DFT results

crystal	symmetry	functional	remark	bulk modulus [GPa]	experiment
AuNi8	I4/mmm	GGA-PBEsol	-	221	-
K2RbCs3Sb2	P3m1	PET-MAD-S 1.6+D3(BJ) (machine-learned potential)	-	10	-
Hf4SiP	P4/mcc	GGA-PBEsol	-	154	-
Cd5Zn3S8	Cm	Stillinger-Weber (force field)	-	68	-
Ni2CoMoSi5	Imm2	GGA-PBEsol	-	184	-
MoCl4	C2/m	rVV10	-	24	-
wurtzite mercury selenide	P63mc	GGA-PBEsol	-	51	HgSe (F-43m): bulk modulus 48.3 GPa
Bi2Ir	C2/m	r²SCAN	-	39	-
K2CdGeO4	I-4	GGA-PBEsol	-	50	-
HgCd5S3Se3	Cm	Stillinger-Weber (force field)	-	58	-
Hf3ZrN4O2	Amm2	MACE-MPA-0 (machine-learned potential)	-	127	-
Na2LaSbTe4	P2/m	HSEsol	-	31	-
FeMn3Ni4	I4/mmm	GGA-PBEsol	-	147	-
Cu4AuPd5	Amm2	EAM (force field)	doubtful: it relaxed to a cell whose proportions differ from the given one's by over 8%	154	-
GaAl5Mn2	Cmmm	r²SCAN	-	108	-
Mg3Y3Pt2Al	P-62m	PET-OMAD-S (machine-learned potential)	-	73	-
La4Zr3TiSi4	I-42m	PET-OMAD-S (machine-learned potential)	-	70	-
orthorhombic indium vanadate	-	MACE-MPA-0 (machine-learned potential)	-	73	bulk modulus 69 GPa (CrVO4-type)
Hf2TiN2	C2/m	PET-MAD-S 1.6 (machine-learned potential)	-	193	-
Cu2Ni5Ti	I4/mmm	EAM (force field)	-	147	-
Zn4HgS2Te3	R3m	PET-MAD-S 1.6 (machine-learned potential)	-	52	-
NiPd2	I4/mmm	MACE-MPA-0 (machine-learned potential)	-	168	-
Ti5C2N3	Immm	PET-MAD-S 1.6 (machine-learned potential)	-	258	-
Nb8Ta3	C2/m	GGA-PBEsol	-	189	-
AgKCl3	C2/c	r²SCAN	-	16	-
AuCa2Ge2	C2/m	PET-MAD-S 1.6 (machine-learned potential)	-	56	-
Cu2PdY3Mg3	P-62m	GGA-PBEsol	-	68	-
RbLi2AcBiSb	C2/m	SevenNet-l3i5 (machine-learned potential)	-	17	-
Bi2In6SbSe3	C2/m	GGA-PBEsol	-	56	-
Ta6FeIr	Pm-3	GGA-PBEsol	-	247	-
W4MoS7Se3	Cm	PET-OMat-S+D3(BJ) (machine-learned potential)	-	57	-
AgSr4	Fmmm	r²SCAN	-	17	-